[LAK + Landauer transport] Al-rich antiphase boundary on (1 0 0) with displacement vector 1/2[1 -1 0] in L12 Al3Sc (remark: the same calculation in r2SCAN missed its lab check on pure metals' clean boundaries): specific resistance = 1.38 fΩ m², mean electron reflection probability = 44.4 %, Landauer conductance per area = 0.3230 ×10¹⁵ S/m²
[LAK + Landauer transport] melt-quenched Ta₂N film of about 10 Å thickness between two fcc Cu(111) crystals, most stable of 3 small realizations, stack listed from the bottom, parallel close-packed rows, two leads twin-related (remark: the same calculation in r2SCAN missed its lab check on sharp joins of pure metals; a learned potential made the glass): specific resistance = 2.91 fΩ m², mean electron reflection probability = 76.4 %, Landauer conductance per area = 0.2630 ×10¹⁵ S/m²
[r2SCAN + Landauer transport] the Σ33 (225)[1-10] symmetric tilt grain boundary in bcc Ta (remark: this method missed its lab check; may depend on the cell's size): specific resistance = 0.692 fΩ m², mean electron reflection probability = 54.5 %, Landauer conductance per area = 0.7886 ×10¹⁵ S/m²
[PBEsol + Landauer transport] Σ9 (111)/(1̄1̄5) asymmetrical [11̄0] tilt grain boundary in fcc gold (remark: the same calculation in r2SCAN missed its lab check): specific resistance = 0.265 fΩ m², mean electron reflection probability (incident from the (111) grain) = 16.8 %, mean electron reflection probability (incident from the (-1-15) grain) = 20.2 %, Landauer conductance per area = 0.6998 ×10¹⁵ S/m²
[PBEsol + Landauer transport] Ti-terminated rock-salt TiN(111) barrier layer of 7 atomic planes between fcc Cu(111) leads, layers named in order from the bottom, domain matching 13:9:13 in surface cells, strain within 1%, close-packed rows offset in azimuth by 14° then 14° relative to the preceding layer, two leads crystallographically aligned (remark: the same calculation in r2SCAN missed its lab check on sharp joins of pure metals; an idealized interface): specific resistance = 3.66 fΩ m², mean electron reflection probability = 80.3 %, Landauer conductance per area = 0.2195 ×10¹⁵ S/m²
[PBEsol + Landauer transport] WSi₂ (C11b) (433) twin boundary (remark: the same calculation in r2SCAN missed its lab check on pure metals' clean boundaries; sensitive to the cell, as the crystal has few channels): specific resistance = 14.8 fΩ m², mean electron reflection probability = 68.4 %, Landauer conductance per area = 0.04628 ×10¹⁵ S/m²
[r2SCAN + Landauer transport] D023 Al3Zr(114) / 7 atomic planes of Ta-terminated rock-salt TaN(111) / D023 Al3Zr(114) junction, layers named in order from the bottom, domain matching 1:7:1 in surface cells, strain within 3.5%, close-packed rows offset in azimuth by 26° then 26° relative to the preceding layer, two leads crystallographically aligned (remark: this method missed its lab check on sharp joins of pure metals; an idealized interface): specific resistance = 3.62 fΩ m², mean electron reflection probability = 58.7 %, Landauer conductance per area = 0.1620 ×10¹⁵ S/m²
[PBEsol + Landauer transport] the asymmetric 90.0° tilt grain boundary about [110], (-1 1 0)/(0 0 -1) in fcc Cu (remark: the same calculation in r2SCAN missed its lab check): specific resistance = 0.167 fΩ m², mean electron reflection probability (incident from the (-1 1 0) grain) = 17.9 %, mean electron reflection probability (incident from the (0 0 -1) grain) = 14.1 %, Landauer conductance per area = 0.9583 ×10¹⁵ S/m²
[r2SCAN + Landauer transport] the bcc Mo(110) / δ-Ni2Si(010) junction, listed from the bottom up, matched at 9:2 surface cells, strained by up to 2.4%, each crystal's close-packed rows turned from the last one's by 6° (remark: this method missed its lab check on sharp joins of pure metals; an idealized interface): specific resistance = 1.84 fΩ m², mean electron reflection probability (incident from the lower Mo) = 70.3 %, mean electron reflection probability (incident from the upper Ni2Si) = 52.6 %, Landauer conductance per area = 0.3343 ×10¹⁵ S/m²
[PBEsol + Landauer transport] bcc Mo(110) / 3 atomic planes of Ta-terminated rock-salt TaN(111) / bcc W(110) junction, lowest layer named first, shared in-plane supercell holding 6:5:6 surface cells, peak strain 1.1%, angle between close-packed rows across the lower interface 19°, across the upper 19° (remark: the same calculation in r2SCAN missed its lab check on sharp joins of pure metals; an idealized interface): specific resistance = 1.94 fΩ m², mean electron reflection probability (incident from the lower Mo) = 71.8 %, mean electron reflection probability (incident from the upper W) = 61.8 %, Landauer conductance per area = 0.3441 ×10¹⁵ S/m²
[LAK + Landauer transport] the hcp Ru(0001) / 3 atomic planes of N-terminated rock-salt TiN(111) / fcc Rh(111) junction, listed from the bottom up, matched at 9:7:9 surface cells, strained by up to 1.4%, each crystal's close-packed rows turned from the last one's by 19° then 19° (remark: the same calculation in r2SCAN missed its lab check on sharp joins of pure metals; an idealized interface): specific resistance = 3.51 fΩ m², mean electron reflection probability (incident from the lower Ru) = 85.6 %, mean electron reflection probability (incident from the upper Rh) = 88.8 %, Landauer conductance per area = 0.2489 ×10¹⁵ S/m²
[LAK + Landauer transport] the Σ15 (5-12)[11-2] symmetric tilt grain boundary in fcc Ag (remark: the same calculation in r2SCAN missed its lab check): specific resistance = 0.121 fΩ m², mean electron reflection probability = 9.59 %, Landauer conductance per area = 0.7944 ×10¹⁵ S/m²
[PBEsol + Landauer transport] the (101)[010] symmetric tilt grain boundary in C11b MoSi2 (remark: the same calculation in r2SCAN missed its lab check on pure metals' clean boundaries; sensitive to the cell, as the crystal has few channels): specific resistance = 2.75 fΩ m², mean electron reflection probability = 27.7 %, Landauer conductance per area = 0.1008 ×10¹⁵ S/m²
[PBEsol + Landauer transport] FCC Al (111) / C11b WSi₂ (110) heterostructure, sequence from the lowest layer up, 7:3 near-coincidence of surface cells, strains within 2.6%, 19° rotation between one crystal's close-packed rows and the next's (remark: the same calculation in r2SCAN missed its lab check on sharp joins of pure metals; an idealized interface; sensitive to the cell, as the crystal has few channels): specific resistance = 6.55 fΩ m², mean electron reflection probability (incident from the lower Al) = 93.1 %, mean electron reflection probability (incident from the upper WSi2) = 32.0 %, Landauer conductance per area = 0.09556 ×10¹⁵ S/m²
[LAK + Landauer transport] FCC Ir (111) / C11b MoSi₂ (110) heterostructure, bottom-up layer order, 3:1 surface-cell ratio, up to 2.2% applied strain, close-packed rows parallel (remark: the same calculation in r2SCAN missed its lab check on sharp joins of pure metals; an idealized interface; sensitive to the cell, as the crystal has few channels): specific resistance = 14.9 fΩ m², mean electron reflection probability (incident from the lower Ir) = 97.4 %, mean electron reflection probability (incident from the upper MoSi2) = 52.7 %, Landauer conductance per area = 0.05025 ×10¹⁵ S/m²
[LAK + Landauer transport] C54 TiSi2(001) / 7 atomic planes of N-terminated rock-salt TiN(111) / C54 TiSi2(001) junction, in bottom-up order, commensurate supercell of 3:7:3 surface cells, at most 3% strain, close-packed directions of adjacent crystals misoriented by 18° then 18°, a shortest and c longest (remark: the same calculation in r2SCAN missed its lab check on sharp joins of pure metals; an idealized interface): specific resistance = 3.04 fΩ m², mean electron reflection probability = 62.4 %, Landauer conductance per area = 0.2054 ×10¹⁵ S/m²
[r2SCAN + Landauer transport] fcc Cu(111) / Zr-terminated P6/mmm Zr4Al3(10-10) junction, sequence from the lowest layer up, 15:3 near-coincidence of surface cells, strains within 2.5%, 16° rotation between one crystal's close-packed rows and the next's (remark: this method missed its lab check on sharp joins of pure metals; an idealized interface): specific resistance = 2.58 fΩ m², mean electron reflection probability (incident from the lower Cu) = 79.8 %, mean electron reflection probability (incident from the upper Zr4Al3) = 36.4 %, Landauer conductance per area = 0.2249 ×10¹⁵ S/m²
[PBEsol + Landauer transport] fcc Cu(111) / δ-Ni2Si(010) junction, sequence from the lowest layer up, 20:3 near-coincidence of surface cells, strains within 2.3%, 1° rotation between one crystal's close-packed rows and the next's (remark: the same calculation in r2SCAN missed its lab check on sharp joins of pure metals; an idealized interface; may not be converged): specific resistance = 0.930 fΩ m², mean electron reflection probability (incident from the lower Cu) = 59.6 %, mean electron reflection probability (incident from the upper Ni2Si) = 24.4 %, Landauer conductance per area = 0.4519 ×10¹⁵ S/m²
[PBEsol + Landauer transport] C54 TiSi2(001) / 4 atomic planes of Mo2N (fcc metal with ordered N in half of its octahedral holes)(001) / C54 TiSi2(001) junction, in bottom-up order, commensurate supercell of 7:8:7 surface cells, at most 2% strain, close-packed directions of adjacent crystals misoriented by 14° then 14°, a shortest and c longest (remark: the same calculation in r2SCAN missed its lab check on sharp joins of pure metals; an idealized interface): specific resistance = 4.09 fΩ m², mean electron reflection probability = 68.5 %, Landauer conductance per area = 0.1674 ×10¹⁵ S/m²
[PBEsol + Landauer transport] the asymmetric 43.2° grain boundary (5 -8 4)/(-10 -2 1) (Σ35) in fluorite NiSi2 (remark: the same calculation in r2SCAN missed its lab check on pure metals' clean boundaries; a form of nearly equal energy has another resistance): specific resistance = 3.91 fΩ m², mean electron reflection probability (incident from the (5 -8 4) grain) = 70.7 %, mean electron reflection probability (incident from the (-10 -2 1) grain) = 68.0 %, Landauer conductance per area = 0.1775 ×10¹⁵ S/m²
[LAK + Landauer transport] Σ9(114)[11̄0] symmetric tilt GB in fcc Rh (remark: the same calculation in r2SCAN missed its lab check): specific resistance = 0.399 fΩ m², mean electron reflection probability = 48.8 %, Landauer conductance per area = 1.224 ×10¹⁵ S/m²
[LAK + Landauer transport] the Σ41 (540)[001] symmetric tilt grain boundary in bcc Mo (remark: the same calculation in r2SCAN missed its lab check): specific resistance = 0.552 fΩ m², mean electron reflection probability = 38.4 %, Landauer conductance per area = 0.6950 ×10¹⁵ S/m²
[r2SCAN + Landauer transport] C54 TiSi2(001) / 4 atomic planes of hcp Ru(0001) / C54 TiSi2(001) junction, listed from the bottom up, matched at 1:3:1 surface cells, strained by up to 1.4%, close-packed rows parallel, with a the shortest axis and c the longest (remark: this method missed its lab check on sharp joins of pure metals; an idealized interface): specific resistance = 2.12 fΩ m², mean electron reflection probability = 53.5 %, Landauer conductance per area = 0.2527 ×10¹⁵ S/m²
[PBEsol+SOC + Landauer transport] the a fault with a vector of about [0.28 -0.32 0.39], which began as the antiphase boundary on (2 3 1) with displacement vector 1/2[1 -1 1] in CsCl-type IrAl (remark: the same calculation in r2SCAN missed its lab check on pure metals' clean boundaries; it slid to another displacement vector as it relaxed): specific resistance = 7.25 fΩ m², mean electron reflection probability = 69.1 %, Landauer conductance per area = 0.09533 ×10¹⁵ S/m²